Formula & Symmetry & Case & Method & Remark & Result \\
\hline
Au₅Nb & Cmmm, #65 & +1% biaxial strain in the (001) plane & r2SCAN meta-GGA & - & density of states within about 0.2 eV of the Fermi level 0.778 states/eV per atom; energy relative to the unstrained cell 0.803 meV/atom; mean in-plane stress, positive in tension 0.767 GPa \\
SrCd3Au4 & P3m1 & - & LAK & - & density of states within about 0.2 eV of the Fermi level 0.362 states/eV per atom \\
Pt₄GeTe₅ & R3̄m, #166 & +2.4% biaxial strain in the (11-20) plane & HISS & - & density of states within about 0.2 eV of the Fermi level 0.387 states/eV per atom \\
Bi₂NiCu₂Ag₃ & R3m, #160 & on the lattice of Ag3Cu2NiSn2 & DFT (PBEsol) & - & density of states within about 0.2 eV of the Fermi level 0.255 states/eV per atom \\
CoNiGe & I4mm, #107 & - & DFT-LDA & - & density of states within about 0.2 eV of the Fermi level 0.804 states/eV per atom; mean Fermi velocity 2.714 10⁵ m/s; largest spin moment on one atom 0.000 μB \\
Si₂C₃ & Imm2, #44 & at 3 GPa & rev-vdW-DF2 & - & density of states within about 0.2 eV of the Fermi level 0.169 states/eV per atom \\
BiWTi₂Zr₄ & Amm2, #38 & - & HSE12s & - & density of states within about 0.2 eV of the Fermi level 0.540 states/eV per atom \\
ordered AlGaSe₁.₅Te₁.₅ & P2/m, #10 & - & MS-B86bl & - & density of states within about 0.2 eV of the Fermi level 0.264 states/eV per atom \\
Ta3Cu5 & P4/mmm & +2.4% biaxial strain in the (001) plane & TASK & - & density of states within about 0.2 eV of the Fermi level 0.831 states/eV per atom \\
PdPtSi₂ & P2₁/m, #11 & -3% biaxial strain in the (100) plane, other dimensions held & r2SCAN meta-GGA & - & density of states within about 0.2 eV of the Fermi level 0.228 states/eV per atom; energy relative to the unstrained cell 38.22 meV/atom; mean in-plane stress, positive in tension -14.65 GPa \\
Mo₃V₂Nb₄ & P3̄m1, #164 & -1% biaxial strain in the (0001) plane & r2SCAN meta-GGA & - & density of states within about 0.2 eV of the Fermi level 1.047 states/eV per atom; mean in-plane stress, positive in tension -1.693 GPa \\
Au₃Cu₂Ge & Cmmm, #65 & - & DFT (PBEsol) & - & density of states within about 0.2 eV of the Fermi level 0.280 states/eV per atom \\
NiCoPdSi₆ & Imm2, #44 & - & r²SCAN+rVV10 & - & density of states within about 0.2 eV of the Fermi level 0.140 states/eV per atom \\
Cu₅AgNi₂ & Pmm2, #25 & -3% uniaxial strain along [100] & DFT-LDA & - & density of states within about 0.2 eV of the Fermi level 0.502 states/eV per atom \\
ordered HgW₀.₅Mo₀.₅N₂ & P6̄m2, #187 & - & rSCAN & - & density of states within about 0.2 eV of the Fermi level 0.404 states/eV per atom \\
HfFePb2O6 & Fm-3m & - & DFT (PBEsol) & - & density of states within about 0.2 eV of the Fermi level 0.367 states/eV per atom; spin polarisation near the Fermi level -100 %; largest spin moment on one atom 1.585 μB \\
Ga₆Al₂Sc & P6/mmm, #191 & - & r2SCAN meta-GGA & doubtful: the k-mesh, or the interpolation on it, may be too coarse & density of states within about 0.2 eV of the Fermi level 0.360 states/eV per atom \\
U3Si & I4/mcm & +3.6% biaxial strain in the (100) plane & HSE06 hybrid DFT & doubtful: the k-mesh, or the interpolation on it, may be too coarse & density of states within about 0.2 eV of the Fermi level 1.082 states/eV per atom \\
Al₃Ru₃TaTi & Pmm2, #25 & - & SCAN & - & density of states within about 0.2 eV of the Fermi level 0.621 states/eV per atom \\
ordered Hf₀.₅Zr₀.₅Sb₀.₅P₀.₅ & P6̄m2, #187 & - & WC & - & density of states within about 0.2 eV of the Fermi level 0.235 states/eV per atom \\
Hg₂SnPbSe₄ & R3m, #160 & - & SG4 & - & density of states within about 0.2 eV of the Fermi level 0.213 states/eV per atom \\
PbCu₃ & Pmmn, #59 & - & DFT (PBEsol) & - & density of states within about 0.2 eV of the Fermi level 0.289 states/eV per atom \\
Au3Cu & Pmmn & -1.6% biaxial strain in the (001) plane & DFT (PBEsol) & - & density of states within about 0.2 eV of the Fermi level 0.303 states/eV per atom; energy relative to the unstrained cell 5.542 meV/atom; mean in-plane stress, positive in tension -3.343 GPa \\
Mn₃Fe₇ & P3m1, #156 & +2.25% shear strain between [0001] and [11-20] & DFT (PBEsol) & - & density of states within about 0.2 eV of the Fermi level 1.225 states/eV per atom; energy relative to the unstrained cell 2.792 meV/atom; shear stress 3.983 GPa \\
Zr4GaSi & I422 & - & HSE12 & - & density of states within about 0.2 eV of the Fermi level 0.518 states/eV per atom; shear modulus (Hill average) 87.19 GPa; Young's modulus (Hill average) 211.9 GPa; elastic constant C11 215.2 GPa; elastic constant C12 63.67 GPa; elastic constant C13 77.80 GPa \\
NiHf₄Ta₅ & P4/mmm, #123 & - & r2SCAN meta-GGA & - & density of states within about 0.2 eV of the Fermi level 1.136 states/eV per atom \\
PbHf₄C₂As & P6̄m2, #187 & - & r2SCAN meta-GGA & - & density of states within about 0.2 eV of the Fermi level 0.261 states/eV per atom \\
YIrGe2 & Cmcm & - & rMS-RPBEl & - & density of states within about 0.2 eV of the Fermi level 0.406 states/eV per atom \\
TaSi3C4 & Amm2 & at 12 GPa & HSE06 hybrid DFT & - & density of states within about 0.2 eV of the Fermi level 0.184 states/eV per atom \\
Hf5Bi4 & I4/m & +1.6% biaxial strain in the (001) plane & HSE06 hybrid DFT & - & density of states within about 0.2 eV of the Fermi level 0.655 states/eV per atom; mean in-plane stress, positive in tension 1.855 GPa \\
Ni₃Pt₃Ti₂ & Pmmm, #47 & +1% uniaxial strain along [010], other dimensions held & r2SCAN meta-GGA & doubtful: the average over energy may be far from the value at the Fermi level itself, and can even change the other way & density of states within about 0.2 eV of the Fermi level 0.300 states/eV per atom \\
TaV7 & I4/mmm & +3% shear strain between [001] and [100] & r2SCAN meta-GGA & - & density of states within about 0.2 eV of the Fermi level 1.677 states/eV per atom; energy relative to the unstrained cell 0.408 meV/atom; shear stress 0.395 GPa \\